{"compound": "adsorbed MoBr4 on Mo(110) with preadsorbed Br at 5.3 atoms/nm²", "system": "slab area 1.12 × 10⁻¹⁴ cm² per cell", "method": "rev-vdW-DF2", "remark": "it may split as it lands", "shortest bond between an Mo atom of the adsorbate and an Mo atom of the surface [Å]": 2.32, "shortest adsorbate-to-substrate Br–Mo bond distance [Å]": 2.68, "Mo–Br bond distance in the adsorbate [Å]": 2.56}
{"compound": "Mo(NH3)F2(ads) on β-Mo2N(001) (Mo/N-term.)", "method": "rev-vdW-DF2", "shortest bond between an Mo atom of the adsorbate and an Mo atom of the surface [Å]": 2.29, "shortest adsorbate-to-substrate F–Mo bond distance [Å]": 2.14, "Mo–F bond distance in the adsorbate [Å]": 2.05, "Mo–N bond distance in the adsorbate [Å]": 2.26, "N–H bond distance in the adsorbate [Å]": 1.02}
{"compound": "Mo(PF3)2 adsorbed on Si-terminated Mo3Si(110)", "method": "rev-vdW-DF2", "shortest bond between an Mo atom of the adsorbate and an Mo atom of the surface [Å]": 2.52, "shortest adsorbate-to-substrate Mo–Si bond distance [Å]": 2.59, "Mo–P bond distance in the adsorbate [Å]": 2.35, "longest F–P bond in the adsorbed species [Å]": 1.61}